Calculated properties

We ran r2SCAN+rVV10 on B2SO6 in I-42m and found that its net magnetic moment is 0.00 μB/atom.
When Sn2PbO6 in P42/mnm is calculated with DFT-r2SCAN, the electronic permittivity by r2SCAN is 5.02.